{"compound": "neutral Br atom interacting with a second neutral Br atom in vacuum", "system": "pair energy minus the sum of the isolated-atom energies, lowest state found", "method": "scalar-relativistic Hartree-Fock", "remark": "not checked against measurements", "interaction energy (0.3 Å apart) [eV]": 7908.1, "interaction energy (0.35 Å apart) [eV]": 5330.9, "interaction energy (0.4 Å apart) [eV]": 3726.1, "interaction energy (0.45 Å apart) [eV]": 2653.5, "interaction energy (0.5 Å apart) [eV]": 1955.2, "interaction energy (0.6 Å apart) [eV]": 1103.1}
{"compound": "neutral Pt atom interacting with a neutral Pb atom in vacuum", "system": "pair energy minus the sum of the isolated-atom energies, lowest state found", "method": "scalar-relativistic MP2", "remark": "not checked against measurements", "interaction energy (0.45 Å apart) [eV]": 8296.0, "interaction energy (0.9 Å apart) [eV]": 618.2, "interaction energy (1 Å apart) [eV]": 388.7, "interaction energy (1.1 Å apart) [eV]": 248.9}
{"compound": "neutral Ba atom interacting with a neutral Pb atom in vacuum", "system": "pair energy minus the sum of the isolated-atom energies, lowest state found", "method": "scalar-relativistic r2SCAN", "remark": "not checked against measurements; lacks spin-orbit coupling, which matters here", "interaction energy (2 Å apart) [eV]": 8.433, "interaction energy (2.2 Å apart) [eV]": 3.310, "interaction energy (2.4 Å apart) [eV]": 0.863, "interaction energy (2.6 Å apart) [eV]": -0.497, "interaction energy (2.8 Å apart) [eV]": -1.175}
{"compound": "an isolated pair of neutral Hf and Ta atoms", "system": "lowest electronic state found, relative to the separate atoms", "method": "scalar-relativistic Hartree-Fock", "remark": "not checked against measurements", "interaction energy (0.4 Å apart) [eV]": 9976.3, "interaction energy (0.45 Å apart) [eV]": 6945.4, "interaction energy (0.5 Å apart) [eV]": 4897.0, "interaction energy (0.6 Å apart) [eV]": 2496.2, "interaction energy (0.7 Å apart) [eV]": 1330.9, "interaction energy (0.8 Å apart) [eV]": 750.7}
{"compound": "an isolated pair of neutral Cr and In atoms", "system": "lowest electronic state found, relative to the separate atoms", "method": "scalar-relativistic PBE0", "remark": "not checked against measurements", "interaction energy (0.25 Å apart) [eV]": 11881.0, "interaction energy (0.3 Å apart) [eV]": 7632.8, "interaction energy (0.35 Å apart) [eV]": 5137.3, "interaction energy (0.4 Å apart) [eV]": 3588.6, "interaction energy (0.45 Å apart) [eV]": 2591.1, "interaction energy (0.5 Å apart) [eV]": 1919.9}
{"compound": "neutral Ge atom interacting with a neutral Bi atom in vacuum", "system": "pair energy minus the sum of the isolated-atom energies, lowest state found", "method": "scalar-relativistic r2SCAN", "remark": "not checked against measurements; lacks spin-orbit coupling, which matters here", "interaction energy (1.8 Å apart) [eV]": 4.332, "interaction energy (2 Å apart) [eV]": -0.113, "interaction energy (2.2 Å apart) [eV]": -1.813}
{"compound": "neutral Li atom interacting with a neutral Pt atom in vacuum", "system": "pair energy minus the sum of the isolated-atom energies, lowest state found", "method": "scalar-relativistic ωB97M-V", "remark": "not checked against measurements; lacks spin-orbit coupling, which matters here", "interaction energy (1.3 Å apart) [eV]": 5.639, "interaction energy (1.4 Å apart) [eV]": 3.032, "interaction energy (1.5 Å apart) [eV]": 1.307, "interaction energy (1.6 Å apart) [eV]": 0.111, "interaction energy (1.8 Å apart) [eV]": -1.608}
{"compound": "neutral Al atom interacting with a neutral Ba atom in vacuum", "system": "pair energy minus the sum of the isolated-atom energies, lowest state found", "method": "scalar-relativistic LDA", "remark": "not checked against measurements", "interaction energy (0.25 Å apart) [eV]": 7633.6, "interaction energy (0.3 Å apart) [eV]": 5082.1, "interaction energy (0.35 Å apart) [eV]": 3486.2, "interaction energy (0.4 Å apart) [eV]": 2444.0, "interaction energy (0.45 Å apart) [eV]": 1765.4, "interaction energy (0.5 Å apart) [eV]": 1316.4}
{"compound": "neutral Te atom interacting with a neutral Hf atom in vacuum", "system": "pair energy minus the sum of the isolated-atom energies, lowest state found", "method": "scalar-relativistic PBE0", "remark": "not checked against measurements; lacks spin-orbit coupling, which matters here", "interaction energy (1.8 Å apart) [eV]": 8.249, "interaction energy (2 Å apart) [eV]": 0.426, "interaction energy (2.2 Å apart) [eV]": -3.024, "interaction energy (2.4 Å apart) [eV]": -4.211}
{"compound": "neutral Ga atom interacting with a neutral Cs atom in vacuum", "system": "pair energy minus the sum of the isolated-atom energies, lowest state found", "method": "scalar-relativistic ωB97M-V", "remark": "not checked against measurements", "interaction energy (1.3 Å apart) [eV]": 59.35, "interaction energy (1.4 Å apart) [eV]": 41.43, "interaction energy (1.5 Å apart) [eV]": 29.07, "interaction energy (1.6 Å apart) [eV]": 20.49, "interaction energy (1.8 Å apart) [eV]": 10.28, "interaction energy (2 Å apart) [eV]": 5.124}
{"compound": "neutral Be atom interacting with a neutral Ba atom in vacuum", "system": "pair energy minus the sum of the isolated-atom energies, lowest state found", "method": "scalar-relativistic MP2", "remark": "not checked against measurements; less sure, as one determinant describes the pair poorly", "interaction energy (2 Å apart) [eV]": 3.198}
{"compound": "neutral Ne atom interacting with a neutral Ba atom in vacuum", "system": "pair energy minus the sum of the isolated-atom energies, lowest state found", "method": "scalar-relativistic ωB97M-V", "remark": "not checked against measurements", "interaction energy (1.2 Å apart) [eV]": 41.70, "interaction energy (1.3 Å apart) [eV]": 29.11, "interaction energy (1.4 Å apart) [eV]": 20.58, "interaction energy (1.5 Å apart) [eV]": 14.57, "interaction energy (1.6 Å apart) [eV]": 10.25, "interaction energy (1.8 Å apart) [eV]": 4.958}
{"compound": "an isolated pair of neutral Zr and Ba atoms", "system": "lowest electronic state found, relative to the separate atoms", "method": "scalar-relativistic LDA", "remark": "not checked against measurements", "interaction energy (0.35 Å apart) [eV]": 8483.3, "interaction energy (0.4 Å apart) [eV]": 5824.0, "interaction energy (0.45 Å apart) [eV]": 4183.7, "interaction energy (0.5 Å apart) [eV]": 3105.7, "interaction energy (0.6 Å apart) [eV]": 1780.6, "interaction energy (0.7 Å apart) [eV]": 1035.1}
{"compound": "neutral Nb atom interacting with a neutral Rh atom in vacuum", "system": "pair energy minus the sum of the isolated-atom energies, lowest state found", "method": "scalar-relativistic r2SCAN", "remark": "not checked against measurements", "interaction energy (0.7 Å apart) [eV]": 898.2, "interaction energy (0.8 Å apart) [eV]": 528.5, "interaction energy (0.9 Å apart) [eV]": 308.5, "interaction energy (1 Å apart) [eV]": 182.2, "interaction energy (1.1 Å apart) [eV]": 108.8, "interaction energy (1.2 Å apart) [eV]": 64.39}
{"compound": "neutral Zn atom interacting with a neutral Os atom in vacuum", "system": "pair energy minus the sum of the isolated-atom energies, lowest state found", "method": "scalar-relativistic LDA", "remark": "not checked against measurements; lacks spin-orbit coupling, which matters here", "interaction energy (1 Å apart) [eV]": 160.9, "interaction energy (1.1 Å apart) [eV]": 99.40, "interaction energy (1.2 Å apart) [eV]": 61.97, "interaction energy (1.3 Å apart) [eV]": 38.99, "interaction energy (1.4 Å apart) [eV]": 24.72, "interaction energy (1.5 Å apart) [eV]": 15.36}
{"compound": "neutral Na atom interacting with a neutral Sb atom in vacuum", "system": "pair energy minus the sum of the isolated-atom energies, lowest state found", "method": "scalar-relativistic LDA", "remark": "not checked against measurements", "interaction energy (0.5 Å apart) [eV]": 1074.1, "interaction energy (0.6 Å apart) [eV]": 615.7, "interaction energy (0.7 Å apart) [eV]": 379.6, "interaction energy (0.8 Å apart) [eV]": 242.7, "interaction energy (0.9 Å apart) [eV]": 152.2, "interaction energy (1 Å apart) [eV]": 95.42}
{"compound": "neutral Sr atom interacting with a neutral Sn atom in vacuum", "system": "pair energy minus the sum of the isolated-atom energies, lowest state found", "method": "scalar-relativistic MP2", "remark": "not checked against measurements", "interaction energy (2.6 Å apart) [eV]": -0.122, "interaction energy (2.8 Å apart) [eV]": -0.793}
{"compound": "neutral F atom interacting with a neutral Ti atom in vacuum", "system": "pair energy minus the sum of the isolated-atom energies, lowest state found", "method": "scalar-relativistic r2SCAN", "remark": "not checked against measurements", "interaction energy (0.4 Å apart) [eV]": 881.7, "interaction energy (0.45 Å apart) [eV]": 646.3, "interaction energy (0.5 Å apart) [eV]": 470.1, "interaction energy (0.6 Å apart) [eV]": 248.3}
{"compound": "neutral Cr atom interacting with a neutral Rb atom in vacuum", "system": "pair energy minus the sum of the isolated-atom energies, lowest state found", "method": "scalar-relativistic ωB97M-V", "remark": "not checked against measurements", "interaction energy (1.2 Å apart) [eV]": 53.43, "interaction energy (1.3 Å apart) [eV]": 35.84, "interaction energy (1.4 Å apart) [eV]": 24.34, "interaction energy (1.5 Å apart) [eV]": 16.71, "interaction energy (1.6 Å apart) [eV]": 11.41, "interaction energy (1.8 Å apart) [eV]": 5.341}
{"compound": "an isolated pair of neutral Pd and Ag atoms", "system": "lowest electronic state found, relative to the separate atoms", "method": "scalar-relativistic MP2", "remark": "not checked against measurements", "interaction energy (1.8 Å apart) [eV]": 5.885, "interaction energy (2 Å apart) [eV]": 1.670}
{"compound": "neutral Cl atom interacting with a neutral Xe atom in vacuum", "system": "pair energy minus the sum of the isolated-atom energies, lowest state found", "method": "scalar-relativistic r2SCAN", "remark": "not checked against measurements", "interaction energy (0.6 Å apart) [eV]": 968.7, "interaction energy (0.7 Å apart) [eV]": 585.9, "interaction energy (0.8 Å apart) [eV]": 376.9, "interaction energy (0.9 Å apart) [eV]": 254.8, "interaction energy (1 Å apart) [eV]": 175.6, "interaction energy (1.1 Å apart) [eV]": 122.1}
{"compound": "neutral H atom interacting with a neutral Cl atom in vacuum", "system": "pair energy minus the sum of the isolated-atom energies, lowest state found", "method": "scalar-relativistic Hartree-Fock", "remark": "not checked against measurements", "interaction energy (0.25 Å apart) [eV]": 287.0, "interaction energy (0.3 Å apart) [eV]": 204.0, "interaction energy (0.35 Å apart) [eV]": 149.7, "interaction energy (0.4 Å apart) [eV]": 111.1, "interaction energy (0.45 Å apart) [eV]": 82.55, "interaction energy (0.5 Å apart) [eV]": 61.08}
{"compound": "neutral Sn atom interacting with a neutral Re atom in vacuum", "system": "pair energy minus the sum of the isolated-atom energies, lowest state found", "method": "scalar-relativistic ωB97M-V", "remark": "not checked against measurements; lacks spin-orbit coupling, which matters here", "interaction energy (1.8 Å apart) [eV]": 8.638, "interaction energy (2 Å apart) [eV]": 2.108, "interaction energy (2.2 Å apart) [eV]": -0.572, "interaction energy (2.4 Å apart) [eV]": -1.437}
{"compound": "an isolated pair of neutral Sr and Zr atoms", "system": "lowest electronic state found, relative to the separate atoms", "method": "scalar-relativistic MP2", "remark": "not checked against measurements; less sure, as one determinant describes the pair poorly", "interaction energy (2.4 Å apart) [eV]": 1.320, "interaction energy (2.6 Å apart) [eV]": 0.547}
{"compound": "neutral Ti atom interacting with a neutral Ir atom in vacuum", "system": "pair energy minus the sum of the isolated-atom energies, lowest state found", "method": "scalar-relativistic Hartree-Fock", "remark": "not checked against measurements; lacks spin-orbit coupling, which matters here", "interaction energy (1.6 Å apart) [eV]": 6.875, "interaction energy (1.8 Å apart) [eV]": 2.941}
{"compound": "an isolated pair of neutral O and Fe atoms", "system": "lowest electronic state found, relative to the separate atoms", "method": "scalar-relativistic PBE0", "remark": "not checked against measurements", "interaction energy (0.9 Å apart) [eV]": 34.86, "interaction energy (1 Å apart) [eV]": 18.91, "interaction energy (1.1 Å apart) [eV]": 9.291, "interaction energy (1.2 Å apart) [eV]": 2.707, "interaction energy (1.3 Å apart) [eV]": -1.106, "interaction energy (1.4 Å apart) [eV]": -3.113}
{"compound": "neutral Be atom interacting with a neutral Cu atom in vacuum", "system": "pair energy minus the sum of the isolated-atom energies, lowest state found", "method": "scalar-relativistic MP2", "remark": "not checked against measurements", "interaction energy (0.1 Å apart) [eV]": 8267.2, "interaction energy (0.125 Å apart) [eV]": 5765.7, "interaction energy (0.15 Å apart) [eV]": 4201.8, "interaction energy (0.2 Å apart) [eV]": 2403.3, "interaction energy (0.25 Å apart) [eV]": 1472.9, "interaction energy (0.3 Å apart) [eV]": 957.7}
{"compound": "neutral K atom interacting with a neutral Kr atom in vacuum", "system": "pair energy minus the sum of the isolated-atom energies, lowest state found", "method": "scalar-relativistic MP2", "remark": "not checked against measurements", "interaction energy (0.9 Å apart) [eV]": 206.8, "interaction energy (1 Å apart) [eV]": 140.5, "interaction energy (1.1 Å apart) [eV]": 97.32, "interaction energy (1.2 Å apart) [eV]": 69.61, "interaction energy (1.3 Å apart) [eV]": 50.82, "interaction energy (1.4 Å apart) [eV]": 37.70}
{"compound": "an isolated pair of neutral N atoms", "system": "lowest electronic state found, relative to the separate atoms", "method": "scalar-relativistic ωB97M-V", "remark": "not checked against measurements", "interaction energy (0.6 Å apart) [eV]": 63.17, "interaction energy (0.7 Å apart) [eV]": 23.80, "interaction energy (0.8 Å apart) [eV]": 3.926, "interaction energy (0.9 Å apart) [eV]": -5.459, "interaction energy (1 Å apart) [eV]": -9.212}
{"compound": "neutral Ar atom interacting with a neutral Br atom in vacuum", "system": "pair energy minus the sum of the isolated-atom energies, lowest state found", "method": "scalar-relativistic MP2", "remark": "not checked against measurements", "interaction energy (0.9 Å apart) [eV]": 185.6, "interaction energy (1 Å apart) [eV]": 124.8, "interaction energy (1.1 Å apart) [eV]": 83.02, "interaction energy (1.2 Å apart) [eV]": 55.43, "interaction energy (1.3 Å apart) [eV]": 37.59, "interaction energy (1.4 Å apart) [eV]": 26.16}
{"compound": "an isolated pair of neutral B and Tc atoms", "system": "lowest electronic state found, relative to the separate atoms", "method": "scalar-relativistic LDA", "remark": "not checked against measurements", "interaction energy (0.9 Å apart) [eV]": 50.90, "interaction energy (1 Å apart) [eV]": 28.25, "interaction energy (1.1 Å apart) [eV]": 13.95, "interaction energy (1.2 Å apart) [eV]": 5.285, "interaction energy (1.3 Å apart) [eV]": 0.124, "interaction energy (1.4 Å apart) [eV]": -2.907}
{"compound": "neutral Al atom interacting with a neutral K atom in vacuum", "system": "pair energy minus the sum of the isolated-atom energies, lowest state found", "method": "scalar-relativistic Hartree-Fock", "remark": "not checked against measurements", "interaction energy (0.4 Å apart) [eV]": 1172.3, "interaction energy (0.45 Å apart) [eV]": 849.7, "interaction energy (0.5 Å apart) [eV]": 628.9, "interaction energy (0.6 Å apart) [eV]": 370.1, "interaction energy (0.7 Å apart) [eV]": 237.5, "interaction energy (0.8 Å apart) [eV]": 163.3}